DFT results

[DFT (r2SCAN)] Sr2NiRh [P21/m]: shear modulus = 20 GPa, Young's modulus = 53 GPa
[diffusion Monte Carlo on cohesion (with LDA's fixed nodes, against r²SCAN)] hexagonal BaLiPO4 [P6_3, hexagonal]: correction by diffusion Monte Carlo to the cohesive energy = 0.00 eV per atom
[AFQMC on cohesion (with the RPA's size correction)] monoclinic Zn3NaCsO4 [Cm, monoclinic]: cohesive energy by AFQMC = 3.49 eV per atom, share of the cohesive energy that comes from correlation = 45 %
[DFT (r2SCAN)] tetragonal AlFe6Ge [P4/mmm, tetragonal]: density = 7.44 g/cm³, energy above competing phases = 5 meV/atom, cohesive energy = 4.56 eV/atom, states at Fermi level = 0.43 per eV per atom
[diffusion Monte Carlo on cohesion (with LDA's fixed nodes, against r²SCAN+rVV10)] orthorhombic C4H4N2 [Pnnm, orthorhombic]: correction by diffusion Monte Carlo to the cohesive energy = -0.02 eV per atom
[r²SCAN+U] monoclinic NiC2O4 [P2_1/c, monoclinic]: bulk modulus = 69 GPa
[G0W0@HSE06] monoclinic CrAlCl6 [C2, monoclinic]: least direct gap within one spin by G0W0 from HSE06 = 5.49 eV, splitting of the conduction edge between the spins by G0W0 from HSE06 = 1.05 eV, band gap by G0W0 from HSE06 = 5.46 eV, splitting of the valence edge between the spins by G0W0 from HSE06 = 0.49 eV
[hybrid DFT (HSE06)] trigonal LaLi3As2 [P-3m1, trigonal]: net moment = 0.00 μB/atom
[DFT (r2SCAN)] cubic CoTcTi2 [Fm-3m, cubic]: net moment = 0.00 μB/atom
[r²SCAN+rVV10] trigonal Ho2GeCl2 [P-3m1, trigonal]: shear modulus = 21 GPa, Young's modulus = 53 GPa
[DFT (r2SCAN)] orthorhombic Ni2Co2MgY [Imm2, orthorhombic]: density = 6.74 g/cm³, energy above competing phases = 29 meV/atom, cohesive energy = 4.29 eV/atom, states at Fermi level = 0.43 per eV per atom
[DFT (r2SCAN)] Cu8Ga [I4/mmm]: shear modulus = 52 GPa, Young's modulus = 141 GPa